ωB97M-V/SMD//B3LYP-D4 run on aqueous cleavage of the Si-O bond of SiF2-O in the ring SiF2O(SiH2O)3 (a cluster model of SiO2) by water, +3 explicit H2O, pure H2O, associative, not the lowest path found (remark: this method missed its lab check) finished: effective activation Gibbs energy at 25 °C (maximum rise above the lowest preceding minimum, reactants included) = 46.6 kJ/mol
PBEsol (partly with r²SCAN force constants) + T-matrix and Boltzmann transport run on α-aluminum oxide in R-3c, W_{Al} center, neutral defect with 3 unpaired electrons, concentration 1 × 10²⁰ cm⁻³, directionally averaged (remark: the same calculation in r2SCAN missed its lab check; leaves out scattering by the defect's spin or reorientation; may not be converged in the phonon mesh) finished: suppression of the phonon thermal conductivity at room temperature = 34 %, extra thermal resistivity at room temperature = 14 m K/kW
LC-ωPBE-D3(BJ)/SMD//B3LYP-D4 run on the aqueous cleavage of the Si-O bond of Si(OSiH3)2(OH)-OSiH3 (a cluster model of SiO2) by water (helped by H3PO4), 3 further explicit waters, etchant at 1 mol/L, associative path (remark: this method missed its lab check; the change with temperature is unreliable) finished: per-bond log10 TST rate (rate in s⁻¹) for 1 M etchant at T = 80 °C = 1.2, per-bond log10 TST rate (rate in s⁻¹) for 1 M etchant at T = 160 °C = 1.2
hybrid DFT (HSE06) run on (NH)_S in free-standing monolayer 2H-MoS2 (remark: not checked against measurements) finished: formation energy when neutral (from N2 gas, H2 gas and α-S) = 0.28 eV
HSE06 (relaxed in HSE06) run on interstitial O in amorphous In-Ga-Zn oxide (In:Ga:Zn = 2:1:2), at a site where it rests at charge 0 as a peroxide ion, with O bonded to Ga at 1.93 Å, In at 2.32 Å, In at 2.50 Å, and O bonded to Ga at 1.99 Å, Zn at 2.05 Å (remark: a learned potential made the glass; not checked against measurements, and a related check on crystals missed; one site in one model; includes a lasting rearrangement of the glass) finished: (0/-1) charge transition level below the CBM = 0.28 eV, (-1/-2) charge transition level below the CBM = 1.15 eV, (0/-2) charge transition level above the VBM = 1.62 eV, acceptor ionization energy (0/-1) = 2.05 eV, (-1/-2) charge transition level above the VBM = 1.19 eV
r²SCAN+rVV10 run on antipolar orthorhombic (Pbca) HfO2 with Fe on 6.25% of the cation sites and compensating vacancies on 1.56% of the O sites, stress-free, one quasi-random Hf30Fe2O63 cell finished: effective number of nearest neighbors of Fe = 5.7, average first-shell bond length of Fe = 2.063 Å, effective number of nearest neighbors of Hf = 6.8, average first-shell bond length of Hf = 2.129 Å, effective number of nearest neighbors of O = 3.4, average first-shell bond length of O = 2.124 Å
ωB97M-V//ωB97X-D3(BJ) run on gas-phase dissociation AlMe2(NiPr2) → AlMe(NiPr2) + CH3 (remark: not checked against measurements) finished: energy required to break the bond at T = 0 K = 3.69 eV
scalar-relativistic r²SCAN run on C–Y pair (neutral atoms, isolated), μ < 0 if Y is δ−, lowest-energy electronic solution found finished: electric dipole moment at an internuclear distance of 0.4 Å = 0.07 D, electric dipole moment at an internuclear distance of 0.45 Å = 0.11 D, electric dipole moment at an internuclear distance of 0.5 Å = 0.27 D, electric dipole moment at an internuclear distance of 0.6 Å = -0.56 D, electric dipole moment at an internuclear distance of 0.7 Å = -0.87 D, electric dipole moment at an internuclear distance of 0.8 Å = -0.73 D
DFT (r2SCAN) run on titanium aluminide in P4/mmm, freestanding NW (wire axis ∥ [001], D = 0.63 nm), indices of the four-atom cell, 8 atoms per repeat, as Al4Ti4 (remark: magnetic here, unlike the bulk, perhaps spuriously) finished: average bond length change upon relaxation from the ideal cut = -3.9 %, largest center-to-center distance between atoms across the nanowire = 5.3 Å
LAK on r²SCAN geometries run on a-InGaZnO (In:Ga:Zn = 2:1:1), In atom (bonded to 6 O at 2.08 to 2.31 Å), pristine, quenched model 3 (remark: such values missed their lab check, which had only other elements; a learned potential made the glass) finished: ¹¹⁵In NQCC (C_Q) = 139 MHz
B2GP-PLYP-D3(BJ)//ωB97X-D3(BJ) run on the gas-phase dissociative ionization e⁻ + Nb(SH) → Nb + SH⁺ + 2 e⁻ (remark: not checked against measurements) finished: E_th (thermochemical, 0 K) = 13.93 eV
PBE0-D3(BJ)//ωB97X-D3(BJ) run on gaseous B(NH2)3, name: triaminoborane (remark: not checked against measurements) finished: adiabatic IP = 8.73 eV